Calculated properties

interstitial H near the interface of amorphous HfO2 on amorphous In2O3, 3.4 Å into the amorphous HfO2 from interface 1, bonded to 1 O at charge +1, bonded to 2 Hf at charge -1 | HSE06 (remark: one site in one model; shallow levels aren't counted; its depth differs with its charge) | stable charge state across the a-In2O3 band gap: 1 e
Ga-Zn-O in the amorphous phase (Ga:Zn at. ratio 2:1), Zn atom (bonded to 3 O and 1 H; to 4 O without the defect; 1.97 Å from the defect) at an O vacancy holding two H (charge 0; as two H on metals; the missing O was bonded to 2 Ga and 1 Zn; nearest metals Ga at 2.0 Å, Zn at 2.0 Å, Ga at 2.3 Å, Ga at 3.2 Å and Ga at 3.2 Å) | r2SCAN (remark: such values missed their lab check; a learned potential made the glass) | ⁶⁷Zn quadrupolar coupling constant C_Q: 35.5 MHz | quadrupolar asymmetry parameter ηQ: 0.39
initially clean Si(100)-p(2×2) (asymmetric dimers) with 6.8 HCl/nm² added, recoil ejection of Cl from the surface, outermost Cl atom with 1 Cl-Si bond to the surface, recoil along the outward surface normal, 1.18 nm² cell, 0 K | r2SCAN (remark: this method missed its lab check on differences between elements' cohesive energies) | frozen-geometry removal energy E_rem of neutral Cl: 4.43 eV
non-crystalline In–Ga–Zn oxide with [In]:[Ga]:[Zn] = 1:1:2, O atom (bonded to 2 In and 1 Ga; 3.70 Å from the defect) at an O vacancy with one H 2.4 Å away (charge -1; as H on metal; the missing O was bonded to 1 In, 1 Ga and 2 Zn; the metals nearest to the vacant site are Zn at 1.5 Å, Zn at 1.6 Å, In at 2.0 Å, Ga at 3.0 Å and Ga at 3.6 Å) | r2SCAN (remark: not checked against measurements; a learned potential made the glass; it may ionize in a larger cell; metals trap two of the electrons, and in HSE06 such forms are almost never as stable as charge +1; includes a lasting rearrangement of the glass; without the cell's charged background, about 0.2 eV higher per unit of positive charge; with the core hole its sign may differ) | O 1s XPS binding energy shift (initial-state approximation) referenced to the mean of all O sites in the defect-free film: -0.02 eV | ΔEB(O 1s, initial state) with respect to the same site in the defect-free cell: -0.13 eV
4H-SiC (#186), Mg–vacancy defect pair (Mg_{Si}–V_{Si}), both defects at cubic (k) sites of the Si sublattice, net magnetic moment 0 μB at q = 0 and 1 μB at q = -1, not the lowest-energy form but a metastable one at q = -1 | HSE06 (remark: the same atoms are lower as another defect; the spin is unsure; may be a broken-symmetry spin state; such values missed their lab check) | emission FWHM at 0 K for electron capture in charge state 0: 0.34 eV | photoluminescence linewidth at 0 K for recombination of a valence-band hole with the defect in charge state -1: 0.40 eV
single Ge atom adsorbed on Rh(110) | transition-state theory on RPBE with PBEsol's prefactor (remark: the same calculation in r2SCAN+rVV10 missed its lab check on barriers) | hopping rate per path in the easiest direction at 25 °C: 1.9e+07 s⁻¹ | hopping rate per path in the easiest direction at 100 °C: 1.9e+08 s⁻¹ | hopping rate per path in the easiest direction at 250 °C: 2.7e+09 s⁻¹ | hopping rate per path in the easiest direction at 400 °C: 1.1e+10 s⁻¹
alpha-quartz GeO2 (P3121), Y on Ge's site, charge 0, spin 1/2, about C1 symmetry, nucleus: O with 1 Ge at 1.81 Å and 1 Y at 2.48 Å, with the most spin | DD-PBE0 on HSE06 geometries (remark: a lower, rearranged state exists) | isotropic ¹⁷O hyperfine constant A_iso: -51.8 MHz | anisotropic part b of the ¹⁷O hyperfine interaction (A∥ = a_iso + 2b): -138 MHz | ¹⁷O quadrupole coupling constant: -14.7 MHz | net unpaired spin inside the atomic Voronoi polyhedron: 0.951 electrons
Na on 1L 1T-SnS2 (one adsorbed atom) | transition-state theory on r2SCAN+rVV10 (remark: this method missed its lab check on barriers; may depend on the cell and k-mesh; only a scale, as the barrier is under 3 kT) | hopping rate per path in the easiest direction at 250 °C: 1.9e+11 s⁻¹ | hopping rate per path in the easiest direction at 400 °C: 3.3e+11 s⁻¹
the reaction H2O* → OH* + H* on Ru(10-15) precovered with 2.4 Me-amd per nm², 1.69 nm² cell, Me-amd: N,N'-dimethylacetamidinate | rev-vdW-DF2 (remark: not checked against measurements) | ΔrE for separately adsorbed species: -0.69 eV
wurtzite ZnO, Ag–Na defect pair (Ag_{Zn}–Na_{Zn}), ground-state structure at each charge state q | r2SCAN (remark: a doubtful electronic state; not checked against measurements) | (0/-) defect level above the top of the valence band: 0.23 eV | ∂(ε(0/-1) − E_VBM)/∂P: -1 meV/GPa | shift per unit pressure of the (0/-1) trap depth measured from the conduction band edge, EC − ET: 12 meV/GPa
In-Zn-O in the amorphous phase (In:Zn at. ratio 5:1), O atom (of a hydroxyl; neighbours In at 2.17 Å (which has 6 O), In at 2.25 Å (6 O), In at 2.25 Å (5 O); H at 0.987 Å; 0.99 Å from the defect) at interstitial H (charge +1; as a hydroxyl; nearest metals In at 2.6 Å, In at 2.7 Å, In at 2.7 Å, In at 2.8 Å and In at 2.8 Å) | r2SCAN with half a core hole (remark: such values missed their lab check; a learned potential made the glass) | O K-edge absorption onset shift relative to the same atom without the defect: 2.55 eV | defect-induced shift of the same atom's O K-edge absorption centroid: 1.50 eV
unsaturated bond on a Si atom bonded to three O atoms, close to the interface of SiO2 on Si0.75Ge0.25(110) strained to match Si, 4.3 Å into the amorphous SiO2 from interface 2, total charge 0, reaction: Si• + H2O → Si-OH + H | HISS (remark: one path at one site in one model; an end point may not be fully relaxed; r2SCAN's zero-point terms may not suit the hybrids; not checked against measurements) | transition-state energy, ETS, with the bare neutral dangling bond and H2O in the gas phase as the energy zero: 0.36 eV
MoBr2_ads → MoBr_ads + Br_ads on silicon-terminated Mo5Si3(110) | rev-vdW-DF2 (remark: this method puts whole depositions too far uphill) | ΔrE for separately adsorbed species: 0.49 eV
SiO2 on the Si3N4 substrate, interstitial Si (charge +2; 6.8 Å into the amorphous Si3N4 from the interface; nearest its centre are Si at 0.0 Å, N at 1.7 Å and N at 1.7 Å) in a stack | PBEsol on HSE06 geometries (remark: atoms' shifts narrowly missed their lab check; one small model of the interface; includes a wider rearrangement of the stack; a bond of the stack has broken) | defect-induced chemical shift of the nitrogen 1s binding energy (initial state, one atom, lower-valued of 2 environments at 1.7 Å from the defect centre): 0.16 eV | initial-state N 1s BE shift due to the defect for the atom with the higher of 2 distinct values 1.7 Å from its center: 0.93 eV | defect-induced chemical shift of the nitrogen 1s binding energy (initial state, one atom, lower-valued of 2 environments at 1.8 Å from the defect centre): 0.65 eV | initial-state N 1s BE shift due to the defect for the atom with the higher of 2 distinct values 1.8 Å from its center: 1.11 eV | defect-induced chemical shift of the silicon 2p binding energy (initial state, one atom, lower-valued of 2 environments at 2.8 Å from the defect centre): 0.26 eV | initial-state Si 2p BE shift due to the defect for the atom with the higher of 2 distinct values 2.8 Å from its center: 0.59 eV
single platinum adatom at the B-type step edge, with its triangular microfacet, on aluminum (111) | transition-state theory on RPBE with r2SCAN+rVV10's prefactor (remark: the same calculation in r2SCAN+rVV10 missed its lab check on barriers; the adatom is metastable, as it's lower once it enters or rearranges the surface; the prefactor is assumed, and may be tenfold off; only a scale, as the barrier is under 3 kT) | on-terrace surface-diffusion hopping rate per path at 250 °C: 1.7e+11 s⁻¹ | on-terrace surface-diffusion hopping rate per path at 400 °C: 3e+11 s⁻¹
cyclo[CH2CH2CHCHCH]* dissociation to CpH* and H* over Si/Ti-terminated Ti5Si3(0001) | harmonic transition-state theory on optB88-vdW//rev-vdW-DF2 (remark: the same calculation in rev-vdW-DF2 missed its lab check on barriers; the program warned about an electronic state) | log10 of the forward rate constant in s⁻¹ at 200 °C: 6.7 | log10 of the forward rate constant in s⁻¹ at 300 °C: 8.0 | log10 of the forward rate constant in s⁻¹ at 400 °C: 8.9 | log10 kb (s⁻¹ per site, unit coverages) at 300 °C: -1.1
(Li, Si)-codoped AlN in the rocksalt structure (4.17% and 8.33% of cation sites, respectively), zero stress, one Al42Si4Li2N48 special quasirandom structure (SQS) | r2SCAN+rVV10 | cell volume divided by the number of cation sites: 16.32 Å³
Au at the bcc Mo Σ3(110) twist grain boundary, solute concentration at the boundary of 1 atom/0.84 nm² | RPBE (remark: the same calculation in r2SCAN missed its lab check) | E_seg,min (from a bulk Mo substitutional site, negative if bound): -0.42 eV
In-Zn-O in the amorphous phase (In:Zn at. ratio 2:1), O atom (bonded to 2 In and 2 Zn; 3.15 Å from the defect) at an O vacancy holding two H (charge +2; as one H on metal and a hydroxyl; the missing O was bonded to 4 In; nearest metals In at 2.1 Å, In at 2.3 Å, In at 2.3 Å, In at 2.7 Å and Zn at 3.7 Å) | r2SCAN (remark: not checked against measurements; a learned potential made the glass; without the cell's charged background, about 0.2 eV higher per unit of positive charge; with the core hole its sign may differ) | O 1s XPS binding energy shift (initial-state approximation) referenced to the mean of all O sites in the defect-free film: 0.61 eV | ΔEB(O 1s, initial state) with respect to the same site in the defect-free cell: -0.02 eV
YAG (Y3Al5O12) (Ia-3d), Nb on Y's site | DD-RSH-CAM | nearest-neighbour Nb–O distance, charge state +2: 2.08 Å | Nb dopant offset from the lattice site at q = +2: 0.01 Å | nearest-neighbour Nb–O distance, charge state +1: 2.14 Å | Nb dopant offset from the lattice site at q = +1: 0.00 Å | nearest-neighbour Nb–O distance, charge state 0: 2.25 Å | Nb dopant offset from the lattice site at q = 0: 0.00 Å
α-cristobalite SiO2(101) with 4.9 single silanols per nm², reaction O-VO(OiPr)2* → O-VO(OH)(OiPr)* + MeCH=CH2 (alkene elimination; following O-H* + VO(OiPr)3 → O-VO(OiPr)2* + iPrOH; the grafted V is bonded to one O of the surface), 1.63 nm² cell | ωB97M-V//r2SCAN+rVV10 (remark: not checked against measurements) | activation barrier: 1.89 eV | backward barrier from the adsorbed products: 1.13 eV
β-Ga2O3 (C2/m), In on Ga's site next to Zn on Ga's site, charge -1, on the Ga site with 6 O at 1.94 to 2.07 Å, atom: Zn with 6 O at 1.99 to 2.24 Å, part of the defect | HSE06 ΔSCF on r2SCAN geometries (remark: such values missed their lab check, which had only other elements) | Zn 2p XPS chemical shift vs. Zn on the Ga site (q = -1): 0.03 eV
F-doped α-Ga2O3 (R-3c) with 4.17% of the O sites substituted (2.6×10²¹ cm⁻³), neutral dopants in a periodic supercell, undoped r2SCAN lattice parameters, without SOC | HSE06 on r2SCAN geometries (remark: this method missed its lab check) | Fermi level relative to the valence band maximum: 6.192 eV | electron optical mass: 0.492 m_e | unscreened Drude plasma energy: 2.69 eV
non-crystalline In–Ga–Zn oxide with [In]:[Ga]:[Zn] = 2:3:1, Ga atom (bonded to 5 O; 2.96 Å from the defect) at interstitial H (charge +1; as a hydroxyl; nearest metals Ga at 2.3 Å, Zn at 2.5 Å, In at 2.6 Å, Ga at 3.0 Å and In at 3.2 Å) | r2SCAN (remark: not checked against measurements; a learned potential made the glass; without the cell's charged background, about 0.2 eV higher per unit of positive charge; with the core hole its sign may differ) | Ga 1s XPS binding energy shift (initial-state approximation) referenced to the mean of all Ga sites in the defect-free film: 0.62 eV | ΔEB(Ga 1s, initial state) with respect to the same site in the defect-free cell: 0.07 eV
Zn4SeS3 (P-43m), C on Se's site, an ordered alloy | HSE06 (remark: a charge may not be stable; the host's gap may be too narrow) | (4+/3+) defect level above the top of the valence band: 0.05 eV | (4+/3+) defect level below the bottom of the conduction band: 2.98 eV
an O vacancy with added H near the interface of amorphous HfO2 on amorphous Al2O3, 0.1 Å into the amorphous Al2O3 from interface 1 | HSE06 (remark: one site in one model; the defect moves or rebonds away from this site; a lower structure may be missing; the passivant doesn't stay bonded at the defect; a nearby site is lower; a lower state of another sort isn't counted; includes a wider rearrangement of the stack; not checked against measurements) | hydrogen binding energy (positive when bound, relative to the free atom) for a charge-conserving reaction at q = +2: -0.19 eV
hexagonal AlN (#186), (10-11) facet, B4 (wurtzite-type), 18.9 Å slab, 1×1 relaxation cell, cleavage plane between layers 0.39 Å apart, Al on top at both surfaces, one face, N atom lying 0.73 Å under the top atom | r2SCAN (remark: may depend on the slab's thickness) | outward displacement from the ideal bulk position: 0.01 Å | lateral atomic relaxation from the bulk-truncated position: 0.18 Å | QTAIM atomic charge: -2.43 e | shortest nitrogen-aluminum distance: 1.863 Å | local magnetic moment: 0.08 Bohr magnetons
(111) surface of germanium with one F atop every top-layer Ge atom, etch step (*Ge)3GeF + Cl2(g) → (*Ge)2GeClF + *GeCl (Cl2 breaking the Ge-Ge back bond), 1.25 nm² supercell | HSE06-D3(BJ)//r2SCAN+rVV10 (remark: not checked against measurements; a ligand bridges two atoms, which the equation doesn't show; other bonds change too) | reaction energy from the separated reactants to the product: -0.77 eV
Ga-Zn-O in the amorphous phase (Ga:Zn at. ratio 5:1), Zn atom (neighbours O at 1.86, 1.87, 2.11 and 2.42 Å; nearest metal Ga at 2.81 Å; 2.44 Å from the defect) at an O vacancy (charge +2; the missing O was bonded to 2 Ga and 1 Zn; nearest metals Ga at 1.8 Å, Zn at 2.4 Å, Ga at 2.5 Å, Ga at 3.2 Å and Ga at 3.5 Å) | HSE06 on r2SCAN geometries (remark: such values missed their lab check; a learned potential made the glass) | ⁶⁷Zn quadrupolar coupling constant C_Q: -48.1 MHz | quadrupolar asymmetry parameter ηQ: 0.79
Al7BN8 (Cm), interstitial Ti, an ordered alloy | G₀W₀@r2SCAN + r2SCAN relaxation energies (remark: a lower state may be missing; the guest may have taken a host atom's site; less sure for a partly filled d or f shell; a charge may not be stable; the host's gap may be too narrow; not converged with the cell's size; not checked against measurements) | (2+/+) defect level above the top of the valence band: 3.40 eV
bare TiN(100), surface Ti atom (bonded to 5 N, and to Cl of the adsorbate; level with the adsorbate-free surface's top heavy atom; one of 4 alike) beside intact adsorbed SnCl4, coverage 0.86 per nm² | PBEsol ΔSCF on r2SCAN+rVV10 geometries (remark: its lab check passed, but had no case like this) | titanium 2p3/2 core-electron binding energy shift (ΔCEBE) from the same level in the substrate: 0.23 eV
gaseous AsS, name: arsenic monosulfide | binary-encounter-Bethe (BEB) theory on G0W0 levels//ωB97X-D3(BJ) (remark: this method missed its lab check) | maximum total electron-impact ionization cross section: 8.28 Å²